Crystal  Case  Functional  Remark  Result
metal-insulator-metal stack of amorphous HfO2 and amorphous SiO2 with TiN(001) electrodes (oxygen excess of 1.7 nm⁻²)  N atom (bonded to 1 H at 1.02 Å and 5 Ti at 2.13 to 2.29 Å; bonded to the added H; in the electrode's outer plane against the amorphous HfO2) at interstitial H (1.0 Å outside the electrode's outer plane against the amorphous HfO2) in a stack  r²SCAN ΔSCF  atoms' shifts narrowly missed their lab check; one small model of the interface; the stack has a lower, rebuilt form  N 1s core-electron binding energy (CEBE) from the Fermi level, with one-line calibration to experiment 397.37 eV; ΔE_B(N 1s) relative to the electrode-interior average without the defect 0.19 eV
bare Mo(110) surface  N atom (bonded to 2 C and Zr) of intact adsorbed Zr(NEtMe)4, adsorbate coverage of 0.65 per nm²  r²SCAN ΔSCF on r²SCAN+rVV10 geometries  its lab check passed, but had no case like this; the hole is probably overscreened in this small cell; a charge-transfer final state, so the main line may lie higher  N 1s BE (vs. E_F, one-point calibration to experiment) 398.03 eV
TiN(111), with a full layer of NH in the places of the next N  surface N atom (bonded to 3 Ti, and to B of the adsorbate; 0.1 Å above the adsorbate-free surface's top heavy atom) beside the adsorbed product of the step N-H* + BCl3 → N-BCl2* + HCl, coverage 1.08 per nm²  r²SCAN ΔSCF on r²SCAN+rVV10 geometries  its lab check passed, but had no case like this; an idealized termination; the product may have lower forms  N 1s BE (vs. E_F, one-point calibration to experiment) 396.78 eV; XPS chemical shift of N 1s from the substrate component -0.44 eV; initial-state contribution to the N 1s core-level shift relative to the substrate peak -1.04 eV; ΔBE_final(N 1s) vs. substrate peak 0.60 eV
clean GaAs(110)  N atom (bonded to 2 C and Zr, and to Ga of the surface; one of 2 alike) of intact adsorbed Zr(NMe2)4, adsorbate coverage of 0.74 per nm²  PBEsol ΔSCF on r²SCAN+rVV10 geometries  its lab check passed, but had no case like this  N 1s binding energy (referenced to the vacuum level of the adsorbate-free surface, calibrated to one measured line) 403.78 eV
Ir(111), with a quarter layer of O in fcc hollows (2×2)  N atom (bonded to H, and to 3 Ir of the surface) of intact adsorbed NH, coverage 0.98 per nm²  RPBE ΔSCF on r²SCAN+rVV10 geometries  -  N 1s BE (vs. E_F, one-point calibration to experiment) 398.14 eV
OH-terminated α-cristobalite SiO2(101) bearing 4.9 single Si–OH groups per square nanometer  N atom (in a molecule with no bond to the surface; bonded to 3 C; accepting an H bond from O; one of 2 alike) of intact adsorbed tetramethylethylenediamine, adsorbate coverage of 0.61 per nm²  HSE06 ΔSCF on r²SCAN+rVV10 geometries  its lab check passed, but had no case like this  N 1s binding energy (referenced to the vacuum level of the adsorbate-free surface, calibrated to one measured line) 405.87 eV
hydroxylated m-ZrO2(-111) at a bridging OH coverage of 4.5 nm⁻²  N atom (bonded to 2 C and Si, and to Zr of the surface; one of 2 alike) of intact adsorbed SiH(NMe2)3, adsorbate coverage of 0.75 per nm²  PBEsol ΔSCF on r²SCAN+rVV10 geometries  its lab check passed, but had no case like this; a bond of the surface opens  N 1s binding energy (referenced to the vacuum level of the adsorbate-free surface, calibrated to one measured line) 404.01 eV
OH/H-terminated Si(100)-(2×1) (one of each per dimer, all OH on the same side of the dimer row)  N atom (in a molecule with no bond to the surface; bonded to 2 H and N; accepting an H bond from O; one of 2 alike) of intact adsorbed N2H4, adsorbate coverage of 0.85 per nm²  PBEsol ΔSCF on r²SCAN+rVV10 geometries  the surface is metastable, as it has a lower form  N 1s binding energy (referenced to the vacuum level of the adsorbate-free surface, calibrated to one measured line) 405.57 eV
bare Co(0001)  N atom (in C5H16NSi2; bonded to H and 2 Si, and to Co of the surface) of reacted SiMe3(NHSiMe3) (split into C5H16NSi2 (on Co) and CH3 (on Co)), coverage 0.68 per nm²  RPBE ΔSCF on r²SCAN+rVV10 geometries  its lab check passed, but had no case like this; other products may be lower  N 1s BE (vs. E_F, one-point calibration to experiment) 397.85 eV
clean, distorted cubic TaN(100) surface  N atom (bonded to C and W) of intact adsorbed W(NtBu)2(NMe2)2, adsorbate coverage of 0.65 per nm²  r²SCAN ΔSCF on r²SCAN+rVV10 geometries  its lab check passed, but had no case like this; the thin slab distorts; the surface is metastable, as it has a lower form; the slab is probably too thin, so it may be 0.4 eV off; at best metastable, as a reacted form is lower; a bond of the surface opens  N 1s BE (vs. E_F, one-point calibration to experiment) 396.88 eV; XPS chemical shift of N 1s from the substrate component -1.54 eV; initial-state contribution to the N 1s core-level shift relative to the substrate peak -1.71 eV; ΔBE_final(N 1s) vs. substrate peak 0.17 eV
adsorbate-free hexagonal La2O3(0001)  N atom (bonded to 2 C, and to La of the surface) of intact adsorbed pyridine, adsorbate coverage of 0.83 per nm²  r²SCAN ΔSCF on r²SCAN+rVV10 geometries  its lab check passed, but had no case like this; a little less sure, as it converged slowly  N 1s binding energy (referenced to the vacuum level of the adsorbate-free surface, calibrated to one measured line) 404.23 eV
bare W(110) surface  N atom (bonded to 2 N, and to W of the surface) of intact adsorbed benzotriazole, adsorbate coverage of 0.88 per nm²  RPBE ΔSCF on r²SCAN+rVV10 geometries  its lab check passed, but had no case like this  N 1s BE (vs. E_F, one-point calibration to experiment) 399.13 eV
bare Ni(111) surface  N atom (in NH2; bonded to 2 H, and to 2 Ni of the surface) of the adsorbed product of the step NH3 → NH2* + H* (NH3 dissociates at a bond to H), adsorbate coverage of 1.20 per nm²  r²SCAN ΔSCF on r²SCAN+rVV10 geometries  the product may have lower forms  N 1s BE (vs. E_F, one-point calibration to experiment) 397.73 eV
amorphous Al2O3 surface with OH at an areal density of 7.2 nm⁻²  N atom (in C16H41HfN4; bonded to 2 C and Hf; one of 3 alike) of reacted Hf(NEt2)4 (turned into C16H41HfN4 (with H from the slab, on O)), adsorbate coverage of 0.45 per nm²  HSE06 ΔSCF on r²SCAN+rVV10 geometries  its lab check passed, but had no case like this; one small patch, and a learned potential made the glass; the surface is metastable, as it has a lower form; other products may be lower  N 1s binding energy (referenced to the vacuum level of the adsorbate-free surface, calibrated to one measured line) 402.29 eV
amorphous Al2O3 between TiN(001) electrodes  N atom (bonded to 6 Ti at 2.10 to 2.12 Å; 3.0 Å from the defect's centre; 2.1 Å into the electrode from the electrode's other outer plane) at O on N's site (4.2 Å into the electrode from the electrode's outer plane) in a stack  r²SCAN ΔSCF  atoms' shifts narrowly missed their lab check; one small model of the interface; the stack has a lower, rebuilt form  N 1s core-electron binding energy (CEBE) from the Fermi level, with one-line calibration to experiment 397.34 eV; ΔE_B(N 1s) relative to the electrode-interior average without the defect 0.21 eV
bare Pt(111) surface  N atom (in C5H16NSi2; bonded to H and 2 Si, and to Pt of the surface) of reacted SiMe3(NHSiMe3) (split into C5H16NSi2 (on Pt) and CH3 (on Pt)), adsorbate coverage of 0.94 per nm²  RPBE ΔSCF on r²SCAN+rVV10 geometries  its lab check passed, but had no case like this; other products may be lower  N 1s BE (vs. E_F, one-point calibration to experiment) 397.89 eV